{"formula": "(0001) surface of β-Si₃N₄ terminated by Cl (6.0 nm⁻²) and NH (6.0 nm⁻²)", "case": "etch step (*N)SiCl3 + HCl(g) + H2O(g) → *NH + H2O(g) + SiCl4(g) (HCl breaking the last Si-N back bond, with H2O as the proton's relay; once the site has reacted with 2 HCl), in-plane cell area of 1.50 nm²", "xc": "HSE06-D3(BJ)//r²SCAN+rVV10 with a ωB97M-V cluster correction", "remark": "not checked against measurements; includes the strain of a crowded layer", "ΔE_ads of the co-adsorbed reactant pair (negative if favorable) [eV]": -0.59, "reaction energy from separated reactants to separated products [eV]": -0.90, "reaction energy from separated reactants to adsorbed products [eV]": -1.77, "desorption energy E_des of both gas-phase products [eV]": 0.87}
{"formula": "hydroxylated α-cristobalite SiO₂(101) (4.9 OH/nm², single silanols)", "case": "etch step (*CH2)Si(CH3)3 + HF(g) + NH3(g) → *CH3 + NH3(g) + SiF(CH3)3(g) (HF breaking the last Si-C back bond, with NH3 as the proton's relay), in-plane cell area of 1.63 nm²", "xc": "rev-vdW-DF2//r²SCAN+rVV10", "remark": "not checked against measurements", "ΔE_ads of the co-adsorbed reactant pair (negative if favorable) [eV]": -1.59, "reaction energy from separated reactants to separated products [eV]": -1.20, "ΔE_rxn (separated reactants → separated products, best site found) [eV]": -1.26, "reaction energy from separated reactants to adsorbed products [eV]": -2.14, "desorption energy E_des of both gas-phase products [eV]": 0.94}
{"formula": "(2×1) Si₀.₅Ge₀.₅(100) with one hydrogen atom chemisorbed on each atom of the surface dimers", "case": "etch step (*Ge)(*Si)(*SiH)Ge(OH) + H2O(g) + H2O(g) → (*Si)(*SiH)Ge(OH)2 + *GeH + H2O(g) (H2O breaking the Ge-Ge back bond, with a second H2O as the proton's relay), reacting Ge (pre-reaction bonds Ge–O 1.81, Ge–Si 2.40/2.47, Ge–Ge 2.45 Å), 2.45 Å bond broken, 1.22 nm² slab cell", "xc": "HSE06-D3(BJ)//r²SCAN+rVV10", "remark": "not checked against measurements; one random arrangement of the alloy", "ΔE_ads of the co-adsorbed reactant pair (negative if favorable) [eV]": -0.91, "reaction energy from separated reactants to separated products [eV]": 0.68, "reaction energy from separated reactants to adsorbed products [eV]": 0.23, "desorption energy of the gas-phase product [eV]": 0.45}